{"compound": "ZrHfCGe", "space_group": "P6̄m2", "system": "neutral v(Hf) center, relative to the pure elements, supercell of 32 atoms", "method": "DFT (r2SCAN)", "remark": "doubtful", "E_f [eV]": 4.6}
{"compound": "beta-GaSe", "space_group": "P63/mmc", "system": "Nb substituting for Ga, 1 in 16", "method": "rMS-RPBEl", "remark": "doubtful: it includes the strain energy of another functional's geometry", "substitution energy [eV]": 2.0}
{"compound": "Cu₄C₄N₄SeS₃", "space_group": "R3m", "method": "hybrid DFT (HSE06)", "calculated bandgap [eV]": 3.4}
{"compound": "InSc₂Mg", "space_group": "Fm3̄m", "method": "hybrid DFT (HSE06)", "DOS within ~0.4 eV of EF [states/eV per atom]": 0.576}
{"compound": "BiIrO₄(001) slab", "space_group": "P2₁/c", "system": "film thickness 11.0 Å", "method": "DFT (r2SCAN)", "⟨dNN⟩ [Å]": 1.980, "slab thickness between the outermost nuclei [Å]": 10.01, "closest atom–atom distance [Å]": 1.855}
{"compound": "TiSn₂Te₆", "space_group": "P3̄1m", "method": "r2SCAN+rVV10", "DOS within ~0.4 eV of EF [states/eV per atom]": 0.727}
{"compound": "Cd₂Pb₄S₃Se₃", "space_group": "C2/m", "method": "hybrid DFT (HSE06)", "remark": "doubtful: it includes the strain energy of another functional's geometry", "E_form [eV per atom]": -0.6}
{"compound": "CuRbO₂(100) slab", "space_group": "C2/c", "system": "film thickness 6.4 Å", "method": "MACE-MPA-0 (machine-learned potential)", "specific surface energy [J/m²]": 0.3}
{"compound": "CuAgCs₂BrCl₅", "space_group": "Fmm2", "method": "DFT (LDA)", "remark": "doubtful: it includes the strain energy of another functional's geometry", "ΔE_mix vs. I4/mmm Cs₂AgCuBr₆ and I4/mmm Cs₂AgCuCl₆ [meV atom⁻¹]": -0.686}
{"compound": "Sn2Ge3Si3", "space_group": "Amm2", "system": "Pb substituting for Sn, 1 in 8", "method": "hybrid DFT (HSE06)", "remark": "doubtful: it includes the strain energy of another functional's geometry", "substitution energy [eV]": 0.7}
{"compound": "Al₆Ru₅", "space_group": "C2/m", "system": "neutral Ruᵢ center, simulation box of 33 atoms", "method": "hybrid DFT (HSE06)", "DOS within ~0.4 eV of EF [states/eV per atom]": 0.510}
{"compound": "InSb-IV", "space_group": "Cmcm", "system": "Li(In) center (site 1 of 2), 1 out of 12", "method": "PET-OMat-S (machine-learned potential)", "substitution energy [eV]": -0.4}
{"compound": "InAgMgSe₃(010) slab", "space_group": "Cm", "system": "film thickness 4.2 Å", "method": "hybrid DFT (HSE06)", "calculated minimum vertical band gap [eV]": 2.743}
{"compound": "CoPS", "space_group": "P2₁/c", "method": "r2SCAN+rVV10", "atomic volume [Å³ per atom]": 13}
{"compound": "Ba2TiRuO6", "space_group": "I4/mmm", "system": "neutral Ti-on-Ba antisite, 30-atom cell", "method": "HSE03", "cell spin magnetic moment [μB]": 4, "largest atomic spin magnetic moment [μB]": 1.175}
{"compound": "In5N2As2Sb", "space_group": "Cm", "system": "neutral N vacancy (site 1 of 2), 30-atom cell, from the pure elements", "method": "hybrid DFT (HSE06)", "remark": "doubtful: it includes the strain energy of another functional's geometry", "E_f [eV]": 0.8}